DFT results

CuLaCa (Cmcm) by MACE-MPA-0 (machine-learned potential) => minimum optical phonon frequency ω<sub>min</sub> at the Γ point (imaginary modes negative) 41.90 1/cm
full-Heusler SnRu<sub>2</sub>Zr, +1% biaxial strain in the (001) plane, other dimensions held by HSE06 hybrid DFT => minimum optical phonon frequency ω<sub>min</sub> at the Γ point (imaginary modes negative) 181.3 1/cm
Sc<sub>3</sub>Cu<sub>3</sub>SeS<sub>5</sub> (P31m) by PET-OMat-S (machine-learned potential) => minimum optical phonon frequency ω<sub>min</sub> at the Γ point (imaginary modes negative) 23.46 1/cm
GaRhFeZr (F-43m), at 6 GPa by PET-OMAD-S (machine-learned potential) => minimum optical phonon frequency ω<sub>min</sub> at the Γ point (imaginary modes negative) 199.9 1/cm
CuGdO<sub>2</sub> (P6<sub>3</sub>/mmc), -1% biaxial strain in the (0001) plane by DFT (PBEsol) => minimum optical phonon frequency ω<sub>min</sub> at the Γ point (imaginary modes negative) 28.57 1/cm
In4NP3 (Amm2) by r2SCAN meta-GGA => minimum optical phonon frequency ω<sub>min</sub> at the Γ point (imaginary modes negative) 50.98 1/cm
Zn<sub>2</sub>GeSiN<sub>4</sub> (I-4) by r2SCAN meta-GGA => minimum optical phonon frequency ω<sub>min</sub> at the Γ point (imaginary modes negative) 178.1 1/cm, orientationally averaged electronic relative permittivity ε<sub>r</sub>,∞ 5.171, n<sub>avg</sub> (long-wavelength limit, mean over directions) 2.274, birefringence Δn (n<sub>e</sub> − n<sub>o</sub>) -0.009
KGaSe2 (I4/mcm), on the lattice of KGaPo2 by HISS => minimum optical phonon frequency ω<sub>min</sub> at the Γ point (imaginary modes negative) -50.74 1/cm
SnAg<sub>2</sub>F<sub>6</sub> (P-31m), on the lattice of Na2SnF6 by r2SCAN meta-GGA => minimum optical phonon frequency ω<sub>min</sub> at the Γ point (imaginary modes negative) -76.39 1/cm, orientationally averaged electronic relative permittivity ε<sub>r</sub>,∞ 2.832, n<sub>avg</sub> (long-wavelength limit, mean over directions) 1.683
PbGeSi6 (Cm) by r2SCAN meta-GGA => minimum optical phonon frequency ω<sub>min</sub> at the Γ point (imaginary modes negative) 53.33 1/cm
TaIrO<sub>4</sub> (I4<sub>1</sub>md) by SevenNet-l3i5 (machine-learned potential) => minimum optical phonon frequency ω<sub>min</sub> at the Γ point (imaginary modes negative) 98.39 1/cm
GaIn<sub>5</sub>AsPSb<sub>4</sub> (Cm) by r2SCAN meta-GGA => minimum optical phonon frequency ω<sub>min</sub> at the Γ point (imaginary modes negative) 34.32 1/cm
Na2TiCrTe4 (P2/m) by DFT (PBEsol) => minimum optical phonon frequency ω<sub>min</sub> at the Γ point (imaginary modes negative) 41.11 1/cm
MgScCu (I4mm) by optPBE-vdW => minimum optical phonon frequency ω<sub>min</sub> at the Γ point (imaginary modes negative) 168.2 1/cm
AlMgSr<sub>2</sub> (P4mm) by SevenNet-0 (machine-learned potential) => minimum optical phonon frequency ω<sub>min</sub> at the Γ point (imaginary modes negative) 46.65 1/cm
CaTlO6Br (P312), on the lattice of CaTlO6I by r2SCAN meta-GGA => minimum optical phonon frequency ω<sub>min</sub> at the Γ point (imaginary modes negative) 53.29 1/cm